Relaxed structures from a DFT study of SiH3(NMe2) adsorbed on Si(111), with one F on each top Si atom

They can include metastable forms and reference structures, such as a clean host or a free molecule. Learned potentials proposed many of the starting structures, and made any amorphous part.

A slab (C2F9H18NSi55), relaxed in r2SCAN+rVV10 with the first 27 atoms held:
85
Lattice="11.531 0 0 -5.7655 9.9862 0 0 0 31" pbc="T T F"
H 1.922 1.11 5
H 5.766 1.11 5
H 9.609 1.11 5
H 0 4.438 5
H 3.844 4.438 5
H 7.687 4.438 5
H -1.922 7.767 5
H 1.922 7.767 5
H 5.766 7.767 5
Si 1.922 1.11 6.495
Si 5.766 1.11 6.495
Si 9.609 1.11 6.495
Si 0 4.438 6.495
Si 3.844 4.438 6.495
Si 7.687 4.438 6.495
Si -1.922 7.767 6.495
Si 1.922 7.767 6.495
Si 5.766 7.767 6.495
Si 0 0 7.28
Si 3.844 0 7.28
Si 7.687 0 7.28
Si -1.922 3.329 7.28
Si 1.922 3.329 7.28
Si 5.766 3.329 7.28
Si -3.844 6.657 7.28
Si 0 6.657 7.28
Si 3.844 6.657 7.28
Si 7.688 0 9.64
Si 1.926 3.328 9.607
Si 5.774 3.328 9.631
Si 9.601 3.328 9.629
Si -3.843 6.657 9.629
Si -0.003 6.665 9.629
Si 3.848 6.666 9.63
Si -1.915 9.98 9.631
Si 5.761 9.979 9.629
Si 0.006 2.222 10.374
Si 3.842 2.22 10.388
Si 7.688 2.216 10.447
Si -1.92 5.548 10.415
Si 1.923 5.543 10.376
Si 5.767 5.548 10.415
Si -3.842 8.877 10.414
Si 0.005 8.878 10.448
Si 3.841 8.879 10.449
Si 0.011 2.226 12.708
Si 3.836 2.225 12.729
Si 1.923 5.537 12.712
Si 7.687 2.211 12.82
Si -1.919 5.547 12.771
Si 5.766 5.548 12.771
Si -3.842 8.878 12.77
Si 0.009 8.881 12.821
Si 3.835 8.884 12.824
Si 1.919 1.12 13.501
Si 5.733 1.129 13.546
Si 9.649 1.136 13.533
Si 0.012 4.432 13.497
Si 3.835 4.437 13.502
Si 7.689 4.443 13.538
Si 1.922 7.722 13.537
Si -1.924 7.764 13.538
Si 5.771 7.766 13.535
F 1.904 1.138 15.106
F 5.532 1.242 15.138
F 9.886 1.282 15.118
F 0.037 4.416 15.101
F 3.812 4.439 15.107
F 7.689 4.466 15.143
F 1.92 7.451 15.124
F -1.945 7.752 15.143
F 5.791 7.758 15.143
H 1.988 9.959 15.188
Si 7.685 0.028 16.711
H 7.654 1.472 17.034
H 3.993 7.354 17.124
H 0.671 9.297 17.055
H 5.274 9.652 17.122
N 3.222 9.29 17.533
H 10.112 1.071 17.669
H 2.31 7.403 17.672
C 3.29 7.863 17.795
C 4.471 9.982 17.793
H 3.623 7.691 18.824
H 4.793 9.79 18.823

A slab (C2F9H18NSi55), relaxed in r2SCAN+rVV10 with the first 27 atoms held:
85
Lattice="11.531 0 0 -5.7655 9.9862 0 0 0 31" pbc="T T F"
H 1.922 1.11 5
H 5.766 1.11 5
H 9.609 1.11 5
H 0 4.438 5
H 3.844 4.438 5
H 7.687 4.438 5
H -1.922 7.767 5
H 1.922 7.767 5
H 5.766 7.767 5
Si 1.922 1.11 6.495
Si 5.766 1.11 6.495
Si 9.609 1.11 6.495
Si 0 4.438 6.495
Si 3.844 4.438 6.495
Si 7.687 4.438 6.495
Si -1.922 7.767 6.495
Si 1.922 7.767 6.495
Si 5.766 7.767 6.495
Si 0 0 7.28
Si 3.844 0 7.28
Si 7.687 0 7.28
Si -1.922 3.329 7.28
Si 1.922 3.329 7.28
Si 5.766 3.329 7.28
Si -3.844 6.657 7.28
Si 0 6.657 7.28
Si 3.844 6.657 7.28
Si 3.844 0.02 9.635
Si 7.689 -0.001 9.626
Si 11.529 -0.001 9.625
Si -1.922 3.332 9.622
Si 1.94 3.319 9.637
Si 5.748 3.319 9.637
Si -3.842 6.654 9.623
Si -0.001 6.655 9.623
Si 3.844 6.658 9.627
Si 0.001 2.223 10.395
Si 7.687 2.222 10.397
Si -1.921 5.548 10.416
Si 1.921 5.544 10.402
Si 5.768 5.544 10.401
Si -3.84 8.875 10.392
Si -0.003 8.875 10.395
Si 3.844 8.875 10.418
Si 3.844 2.218 10.511
Si -0.007 2.223 12.741
Si 7.693 2.222 12.744
Si -3.845 8.87 12.737
Si 0.001 8.87 12.741
Si -1.922 5.547 12.775
Si 1.919 5.55 12.752
Si 5.769 5.549 12.75
Si 3.844 8.876 12.777
Si 3.843 2.217 12.93
Si 1.874 1.082 13.536
Si 5.812 1.082 13.54
Si 9.61 1.116 13.515
Si 0.005 4.435 13.518
Si 7.683 4.435 13.518
Si -1.922 7.774 13.509
Si 1.915 7.764 13.518
Si 5.774 7.764 13.516
Si 3.845 4.485 13.552
F 1.657 0.955 15.126
F 6.021 0.959 15.131
F 9.612 1.135 15.119
F 0.021 4.42 15.122
F 7.667 4.422 15.123
F 3.849 4.706 15.145
F -1.925 7.802 15.117
F 1.89 7.763 15.122
F 5.802 7.763 15.121
H 3.833 2.184 15.442
Si 3.821 2.195 16.957
H -3.284 9.086 17.092
H -0.68 9.054 17.099
H 2.587 2.924 17.331
H 5.06 2.903 17.35
N 3.801 0.654 17.684
H 1.708 0.538 17.776
H 5.892 0.492 17.776
C -3.186 9.874 17.849
C -0.759 9.848 17.853
H -3.195 9.395 18.834
H -0.759 9.374 18.84
